Computed values

Ag at an Ti site in a-TiSi, averaged over the different sites by PBEsol on r²SCAN geometries (remark: not checked against measurements; a learned potential made the glass; some hops differ from the host atom's; only 2 sites gave a value; sites were chosen for an easy hop of the host's atom) -> binding energy of the solute–V_Ti pair at neighbouring sites (positive = bound) 0.25 eV
Sn at an Ti site in a-Ti47N33O20, averaged over the different sites by r²SCAN (remark: not checked against measurements; a learned potential made the glass; only 2 sites gave a value; sites were chosen for an easy hop of the host's atom) -> binding energy of the solute–V_Ti pair at neighbouring sites (positive = bound) 0.21 eV, vacancy-hop activation energy relative to Ti self-diffusion (migration barrier difference minus binding energy) -0.57 eV
Ge at an Ti site in a-TiSi, averaged over the different sites by r²SCAN (remark: not checked against measurements; a learned potential made the glass; some hops differ from the host atom's; sites were chosen for an easy hop of the host's atom) -> binding energy of the solute–V_Ti pair at neighbouring sites (positive = bound) -0.47 eV
Au at an Ti site in a-Ti38B25N37, averaged over the different sites by r²SCAN (remark: not checked against measurements; a learned potential made the glass; some hops differ from the host atom's; sites were chosen for an easy hop of the host's atom) -> binding energy of the solute–V_Ti pair at neighbouring sites (positive = bound) -0.06 eV
Y at an Ti site in a-Ti42Si8N50, averaged over the different sites by PBEsol on r²SCAN geometries (remark: not checked against measurements; a learned potential made the glass; some hops differ from the host atom's; sites were chosen for an easy hop of the host's atom) -> binding energy of the solute–V_Ti pair at neighbouring sites (positive = bound) 0.22 eV